First-principles data

Calculations on CF2 adsorbed on bare Cu(100) (coverage 0.99 per nm², intact) with vdW-DF2 yield a closest bonding distance of adsorbate C to surface Cu of 2.05 Å.